Simulation summary

TiRh5 (Cmmm), (100) surface, 3.8 Å film | r2SCAN+D3(BJ) | E$_{vac}$ − E$_F$: 4.77 eV
tetragonal W$_2$NbSi$_6$ (No. 139), (110)-oriented surface, 9.1 Å film | TM | E$_{vac}$ − E$_F$: 4.26 eV
monoclinic PdPtTe$_4$ (No. 12), (110)-oriented surface, 4.0 Å film | PBEsol | E$_{vac}$ − E$_F$: 4.47 eV
Al2PAs (R-3m), (11-20) surface, 9.0 Å film | r2SCAN | E$_{vac}$ − E$_F$: 4.74 eV
tetragonal ordered Hf$_{0.5}$Ti$_{0.5}$TaGe (No. 107), (100)-oriented surface, 3.8 Å film | PBEsol | E$_{vac}$ − E$_F$: 4.06 eV
tetragonal Ir$_2$Mo (No. 141), (001)-oriented surface, 17.3 Å film | PBEsol | E$_{vac}$ − E$_F$: 5.09 eV
Mo$_2$Ti, (110)-oriented film, about 11 Å thick, with Nb for the outermost Ti | optB88-vdW | E$_{vac}$ − E$_F$: 4.61 eV
tetragonal HfYSb (No. 129), (100)-oriented surface, 8.5 Å film | LDA | E$_{vac}$ − E$_F$: 3.43 eV
CsCl-type PdCa (No. 221), (110)-oriented surface, 14.7 Å film | HSE06 | E$_{vac}$ − E$_F$: 3.05 eV
ScPd7Ga2 (I4/mmm), (100) surface, 6.0 Å film | vdW-DF | E$_{vac}$ − E$_F$: 4.34 eV
tetragonal Al$_3$CoRh$_2$ (No. 123), (110)-oriented surface, 8.3 Å film | PBEsol | E$_{vac}$ − E$_F$: 4.94 eV
rhombohedral TiAl (titanium aluminide) (No. 166), (10$\bar{1}$1)-oriented surface, 10.0 Å film | r2SCAN | E$_{vac}$ − E$_F$: 4.21 eV
hexagonal ZnLaSi (No. 187), (11$\bar{2}$0)-oriented surface, 16.7 Å film | HSE06 | E$_{vac}$ − E$_F$: 3.40 eV
BiRh$_6$Mg$_5$, (010)-oriented film, about 13 Å thick ({110} on the underlying cubic axes), with Li for the outermost Mg | HSE06 | E$_{vac}$ − E$_F$: 4.02 eV
tetragonal RuNb$_4$Ta$_5$ (No. 123), (110)-oriented surface, 9.1 Å film | PBEsol | E$_{vac}$ − E$_F$: 4.63 eV
trigonal ordered InP$_{0.5}$Sb$_{0.5}$ (No. 164), (10$\bar{1}$0)-oriented surface, 6.9 Å film | PBEsol | E$_{vac}$ − E$_F$: 4.10 eV
rhombohedral MoTaZr$_2$C$_4$ (No. 160), (11$\bar{2}$0)-oriented surface, 6.4 Å film | HISS | E$_{vac}$ − E$_F$: 3.54 eV
orthorhombic AlZr$_2$Si$_2$ (No. 71), (100)-oriented surface, 3.9 Å film | LDA | E$_{vac}$ − E$_F$: 4.65 eV
InPdPtLa, (10$\bar{1}$0)-oriented film, about 8 Å thick, with Y for the outermost La | r2SCAN | E$_{vac}$ − E$_F$: 3.78 eV
monoclinic Al$_3$Cu$_7$ (No. 12), (100)-oriented surface, 12.8 Å film | TASK | E$_{vac}$ − E$_F$: 4.03 eV
LaPdCuSn2 (P4/nmm), (100) surface, 9.0 Å film | HISS | E$_{vac}$ − E$_F$: 4.26 eV
hexagonal In$_3$Pd$_2$Ca$_3$Ge (No. 189), (10$\bar{1}$0)-oriented surface, 6.6 Å film | r2SCAN+D3(BJ)-ATM | E$_{vac}$ − E$_F$: 2.96 eV
tetragonal AlCoGe (No. 129), (100)-oriented surface, 9.7 Å film | SOGGA (remark: doubtful: the differences between the cells may be largely numerical noise or rounding) | E$_{vac}$ − E$_F$: 4.77 eV
orthorhombic CuAuLa$_2$ (No. 31), (100)-oriented surface, 9.3 Å film | r2SCAN+rVV10 | E$_{vac}$ − E$_F$: 3.18 eV
Rh4Ni5, (100) film, about 8 Å thick ({110} on the underlying cubic axes), with Fe for the outermost Ni | HSE06 (remark: doubtful) | E$_{vac}$ − E$_F$: 4.01 eV
orthorhombic Ni$_2$Pt$_3$Co$_3$ (No. 71), (100)-oriented surface, 9.1 Å film | HSE06 | E$_{vac}$ − E$_F$: 4.54 eV
PtSbAs (P21/c), (100) surface, 12.5 Å film | PBEsol | E$_{vac}$ − E$_F$: 4.80 eV
trigonal U$_2$PN$_2$ (No. 164), (11$\bar{2}$0)-oriented surface, 3.7 Å film | LDA+SOC (remark: doubtful) | E$_{vac}$ − E$_F$: 3.28 eV
tetragonal Sc$_4$CNO$_2$ (No. 139), (100)-oriented surface, 11.2 Å film | r2SCAN (remark: doubtful) | E$_{vac}$ − E$_F$: 2.26 eV
β-WB (Cmcm), (100) surface, 7.9 Å film | LDA | E$_{vac}$ − E$_F$: 4.73 eV
PtHg, (110) film, about 8 Å thick, with Cd for the outermost Hg | PBEsol | E$_{vac}$ − E$_F$: 4.60 eV
TaSnPtS6 (Cm), sheet, 2 layers | r2SCAN | E$_{vac}$ − E$_F$: 5.32 eV